Calculated properties

Q: What does r²SCAN+rVV10 give for a shorted capacitor of polar (Pca21) Hf0.5Zr0.5O2 (001) between Mo(110) electrodes (8 cation planes thick, ordered alloy, bcc Mo strained to fit the film, single domain, polarization counted from cubic fluorite, with In in place of all the outermost cations and 1/2 O removed for each outermost cation at its top interface, polarized toward the top interface, at the interface that the polarization points toward) (remark: not checked against measurements; an interface reacted)?
A: The number of contacts from film O to electrode Mo, normalized by interface area is 11.4 per nm², the minimum d(O–Mo) across the interface (film O, electrode Mo) is 2.00 Å, the mean interfacial bond length between film O and electrode Mo is 2.08 Å, the number of contacts from film In to electrode Mo, normalized by interface area is 18.9 per nm², the minimum d(In–Mo) across the interface (film In, electrode Mo) is 2.77 Å and the mean interfacial bond length between film In and electrode Mo is 2.99 Å.

Q: What does r²SCAN with semicore states give for an O atom (bonded to 2 In and 1 Ga at 1.80 to 2.20 Å) in amorphous indium gallium oxide with an atomic In:Ga ratio of 1:2 (undefected host, quenched structure no. 7) (remark: such values missed their lab check; a learned potential made the glass)?
A: The C_Q(¹⁷O) is 5.40 MHz.

Q: What does HISS give for an O vacancy near the interface of amorphous ZrO2 on amorphous Al2O3 (3.2 Å into the amorphous ZrO2 from interface 1, at a site bonded to 3 Zr) (remark: one site in one model; a metastable level in HSE06; the glass itself may hold the carrier; the same calculation in HSE06 missed its lab check)?
A: The (+1/0) charge transition level above the VBM of amorphous ZrO2 is 5.00 eV.

Task: estimate the HSE result for V_O–H complex near the a-La2O3/a-SiO2 interface (2.4 Å into the a-La2O3 from interface 1) (remark: one site in one model; a lower electronic state wasn't relaxed; a broken-symmetry spin state; includes a wider rearrangement of the stack; not checked against measurements).
Answer: H dissociation energy to interstitial H 5.5 Å into a-La2O3, EF at the CBM of a-La2O3 -0.50 eV

Q: What does r²SCAN + T-matrix and Boltzmann transport give for Cr at the Sn position (Cr_Sn) in cassiterite (stannic oxide) (neutral charge state, spin moment 2 μB, defect density 1×10²⁰ cm⁻³, orientationally averaged) (remark: this method missed its lab check; leaves out scattering by the defect's spin or reorientation)?
A: The lattice thermal conductivity at 300 K with defect scattering from the mass difference only is 42.3 W m⁻¹ K⁻¹ and the lattice thermal conductivity at 300 K with defect scattering from force-constant changes only is 41.0 W m⁻¹ K⁻¹.

Q: What does GGA-PBEsol give for the band of the symmetric C-H stretch of CH3 bonded to Si (3 modes per cell) at the reacting site after the step S-H* + SiMe3(NMe2) → S-SiMe3* + HNMe2 on Ge(100)-(2×1), with one SH and one H on each dimer, and every SH on the same side of the row (1.3 nm² cell) (remark: the product may have lower forms)?
A: The average length of the stretching bonds is 1.104 Å.

Q: What does r²SCAN give for the 10 O atoms (those within 4 Å of the defect) at an O vacancy (charge 0; the missing O was bonded to 2 Ga and 1 Zn; nearest metals Ga at 1.2 Å, Ga at 1.6 Å, Zn at 2.5 Å, Ga at 3.1 Å and Ga at 3.3 Å) in amorphous Ga-Zn oxide (Ga:Zn = 5:1) (remark: not checked against measurements; a learned potential made the glass)?
A: The average defect-induced change in the initial-state O 1s binding energy of the same atoms is -0.10 eV.

Q: What does r²SCAN ΔSCF on r²SCAN+rVV10 geometries give for a Si atom (bonded to 2 H, and to 4 Mo of the surface) of intact adsorbed SiH2 on bare Mo(110) surface (surface coverage 0.89 nm⁻²) (remark: not checked against measurements; at best metastable, as a reacted form is lower)?
A: The XPS chemical shift of Si 2p3/2 vs. Si bonded to 2 H in SiH2(g) (adsorbate-free surface work function added) is -4.55 eV, the initial-state Si 2p3/2 binding energy shift (vs. Si bound to 2 H in gaseous SiH2, work function of the adsorbate-free surface added) is -0.18 eV and the final-state (FS) term of the Si 2p3/2 CLS (ref. Si bound to 2 H in SiH2 gas, adsorbate-free surface WF added) is -4.37 eV.

Q: What does LAK on r²SCAN geometries give for an O atom (bonded to 3 Ga at 1.84 to 1.95 Å) in amorphous indium gallium zinc oxide with an atomic ratio of In:Ga:Zn = 1:4:1 (undefected host, quenched structure no. 3) (remark: such values missed their lab check; a learned potential made the glass)?
A: The C_Q(¹⁷O) is 4.21 MHz.

Q: What does PBEsol ΔSCF on r²SCAN+rVV10 geometries give for a Cl atom (in BCl2; bonded to B, and to Pt of the surface) of the adsorbed product of the step BCl3 → BCl2* + Cl* on bare Pt(111) (coverage 0.94 per nm²) (remark: not checked against measurements; the program warned about the relaxation's electronic state; the product may have lower forms)?
A: The BE(Cl 2p3/2) + Φ(adsorbate-free surface) − BE(Cl 2p3/2, Cl bonded to B in BCl3 gas) is -2.47 eV.

Task: estimate the r²SCAN result for a free-standing 0.44 nm thick (10-10) film of Pd2Al3 in P-3m1 (4 atomic layers, both faces Al-terminated, 300 K, current along [1-210], by projection on atomic spheres) (remark: very sensitive to the Fermi level).
Answer: layer-resolved ballistic conductance fraction (layer 1 from the top, Al plane) 14.6 % and proportion of the total ballistic conductance G_bal on the Al and Pd atoms of plane 2 from the top 35.4 %

Task: estimate the transition-state theory on r²SCAN+rVV10 result for the ligand transfer O* + GeF4 → O-GeF3* + F*, which hands F to a top Zn atom (originally bonded to 3 O) on wurtzite-type ZnO(10-10), clean surface (cell area 1.34 nm²) (remark: not checked against measurements; a higher saddle may lie on the way; the saddle covers only a later part of the step).
Answer: log10(k/s⁻¹) from the adsorbed state at 150 °C 3.2, log10(k/s⁻¹) from the adsorbed state at 250 °C 4.9 and log10(k/s⁻¹) from the adsorbed state at 350 °C 6.0

Task: estimate the RPBE on rescaled r²SCAN geometries result for one additional Ar atom incorporated in an amorphous MoN matrix (in one cell, at the most stable site, with nearby atoms N 2.65, N 2.68, N 2.74, Mo 2.77, Mo 2.84, Mo 2.85, N 2.94, Mo 2.97, N 3.00, Mo 3.23, Mo 3.25, Mo 3.32, Mo 3.33, Mo 3.43, Mo 3.46 Å away, without zero-point energy) (remark: not checked against measurements; the glass itself settled at a site, which makes this unsure; a site's energy may be too low, if the glass itself settled; a most stable site has a host atom moved to another place, and a lower one may have been missed; a learned potential made the glass).
Answer: minimum solution energy per Ar atom, referenced to gaseous Ar 3.93 eV

Q: What does r²SCAN+rVV10 give for orthorhombic (oIII, Pca2_1) ZrO2 with 1.56% of its oxygen sites left vacant without charge compensation (Zr32O63 supercell of a (001) film at +2% biaxial strain, uniform switching path where polar and spacer layers trade places in function) (remark: not checked against measurements; the path passes a structure below both polar states)?
A: The ferroelectric switching barrier is 28.5 meV per formula unit.

Q: What does GGA-PBEsol give for a 6-atom rhenium nucleus on the graphene surface (most stable cluster geometry obtained, surface reaction not included) (remark: the same calculation in r2SCAN+rVV10 missed its lab check)?
A: The binding energy per atom relative to isolated adatoms (positive = bound) is 4.56 eV and the detachment energy of one atom to an isolated adatom is 6.56 eV.

Q: What does G0W0@ωB97X-D3(BJ)//ωB97X-D3(BJ) give for gaseous Ir(SiH3)(CO)4 (name: tetracarbonyl(silyl)iridium) (remark: not checked against measurements)?
A: The ionization energy of occupied level 1, counted from the highest, degenerate levels grouped is 9.1 eV, the ionization energy of occupied level 2, counted from the highest, degenerate levels grouped is 10.3 eV, the ionization energy of occupied level 3, counted from the highest, degenerate levels grouped is 11.0 eV, the ionization energy of occupied level 4, counted from the highest, degenerate levels grouped is 12.4 eV, the ionization energy of occupied level 5, counted from the highest, degenerate levels grouped is 16.1 eV and the ionization energy of occupied level 6, counted from the highest, degenerate levels grouped is 16.4 eV.

Q: What does B3LYP-D4/C-PCM give for TS-2 of aqueous NH2O⁻ attack cleaving the Ge–Ge bond in GeH(GeH3)2-GeH3, a germanium cluster model (3 further explicit waters, etchant at 1 mol/L, direct path with no adduct; at this point: H transfer)?
A: The internuclear distance of the scissile Ge–Ge bond to the leaving group is 4.348 Å and the magnitude of the imaginary frequency ν‡ is 1258 cm^-1.

Task: estimate the rev-vdW-DF2//r²SCAN+rVV10 result for the reaction Mo(CO)6 → Mo(CO)5* + CO* (dissociative adsorption) on bare Ta(110) (1.23 nm² cell) (remark: r2SCAN+rVV10 missed its lab check on barriers; a higher saddle may lie on the way; the saddle covers only a later part of the step; the saddle covers only part of the step; the saddle may be that of another motion).
Answer: reverse barrier 0.65 eV

Q: What does ωB97X-D3(BJ) give for the gas-phase MoF6 + GeH3 abstraction product complex before separation into MoF5 and GeH3F (S = 1/2)?
A: The molybdenum–fluorine distance for the bond that the reaction cleaves is 2.19 Å, the MBO of the Mo–F bond that breaks in the reaction is 0.27, the distance between the Ge and F atoms that become bonded in the reaction is 1.82 Å and the bond order (Mayer) of the Ge–F bond formed on going from reactants to products is 0.64.

Task: estimate the DD-PBE0 on HSE06 geometries result for the Si–vacancy complex (Si_Ga–V_Ga) in GaP (gallium(III) phosphide) (charge -1, spin 1/2, about C1 symmetry, nucleus: P with 4 Ga at 2.36 to 2.40 Å, 3.84 Å from the atom with the most spin) (remark: the isotropic part lacks core polarization).
Answer: A_iso(³¹P) 37.5 MHz and b(³¹P) (A∥ = a + 2b) 17.8 MHz

Task: estimate the HSE result for an Al atom (bonded to 3 O at 1.77 to 2.17 Å and 1 C at 1.91 Å; 2.1 Å from the defect's centre; 0.9 Å into the amorphous Al2O3 from the interface at the C face (000-1) of 4H-SiC) at an O vacancy (charge +2; 1.8 Å into the amorphous Al2O3 from the interface at the C face (000-1) of 4H-SiC) in a stack of 4H-SiC(0001) with an overlayer of Al2O3 (remark: one small model of the interface; includes a wider rearrangement of the stack; atoms move off their sites).
Answer: Al IAO charge (ground state) 1.24 e

Q: What does r²SCAN-D4//ωB97X-D3(BJ) give for the gas-phase ligand exchange MoH2Cl2 + BH3 → MoH3Cl + BH2Cl (remark: not checked against measurements)?
A: The ΔH of reaction at 298 K is 52.3 kJ/mol.

Q: What does HSE06 ΔSCF give for an O atom (bonded to 1 Al at 1.81 Å, 1 Ga at 1.92 Å and 2 Zn at 1.96 to 2.26 Å; 2.8 Å from the defect's centre; 0.3 Å into the amorphous Al2O3 from the interface) at an O vacancy with added N (charge -1; 0.9 Å into the amorphous InGaZn4O7 from the interface) in a stack of amorphous Al2O3 on amorphous InGaZn4O7 (remark: atoms' shifts narrowly missed their lab check; one small model of the interface)?
A: The defect-induced shift in the O 1s binding energy of the same atom is -0.96 eV.

Q: What does r²SCAN+rVV10 give for a short-circuited Ru(0001)/ZrO2(111)/Ru(0001) capacitor with a polar Pca2_1 film (6 cation planes thick, hcp Ru strained to fit the film, abrupt single-domain model, polarization counted from cubic fluorite, with 1/2 O added and 1/2 H added for each outermost cation at its top interface, polarized toward the top interface) (remark: not checked against measurements)?
A: The out-of-plane polarization at the film center normalized to the bulk value is 127 %.